Task: estimate the HSE06 (relaxed in HSE06) result for H interstitial in amorphous In-Ga-Zn-O (In:Ga:Zn = 4:2:3) (remark: a learned potential made the glass; not checked against measurements; the RPA puts such levels lower in energy).
Answer: standard deviation over sites of the (+1/-1) transition level (only hydride configurations counted for charge -1) 0.22 eV

Task: estimate the HSE06 (relaxed in HSE06) result for a doubly H-occupied O vacancy in amorphous gallium zinc oxide (Ga/Zn = 2/1) (remark: a learned potential made the glass; not checked against measurements; the RPA puts such levels lower in energy).
Answer: site-to-site variation (standard deviation) of the +2/0 defect level 0.23 eV and σ of ε(+2/0) over sites, after any downhill hop at each charge 0.32 eV

Task: estimate the DD-PBE0 result for Cl_O in amorphous In-Ga-Zn-O (In:Ga:Zn = 2:3:1) (remark: a learned potential made the glass; not checked against measurements; some of its traps are shallow in r2SCAN, and may ionise in a larger cell).
Answer: site-to-site variation (standard deviation) of the +1/-1 defect level 0.42 eV

Task: estimate the HSE06 (relaxed in HSE06) result for missing oxygen atom in amorphous In-Zn oxide with an In-to-Zn atomic ratio of 1:5 (remark: a learned potential made the glass; not checked against measurements; the RPA puts such levels lower in energy; some of its traps are shallow in r2SCAN, and may ionise in a larger cell).
Answer: site-to-site variation (standard deviation) of the +2/0 defect level 0.34 eV, σ of ε(+2/0) over sites, after any downhill hop at each charge 0.31 eV and standard deviation among sites of the +2/0 charge transition level, both charge states confined to one site 0.29 eV